Q: What does GGA-PBEsol give for Zn2TeSe (space group Cm) (remark: doubtful)?
A: The unit-cell edge length a is 15.03 Å and the distance from selenium to the furthest atom in its first coordination sphere is 2.622 Å.

Task: estimate the HSE result for Ba2IrNiO6 (space group Fm-3m, no. 225).
Answer: highest spin moment of any atom 1.791 μB

Task: estimate the GGA-PBEsol result for MgAg2SnTe4 (space group I-4, no. 82) (remark: without LO-TO splitting).
Answer: highest phonon wavenumber at q = 0 (without LO–TO splitting) 245 cm-1

Task: estimate the r²SCAN result for Y3As2Bi (space group P-3m1) (+1.6% biaxial strain in the (0001) plane).
Answer: lowest optical-branch frequency at the BZ center (negative for an imaginary mode) 81.66 cm-1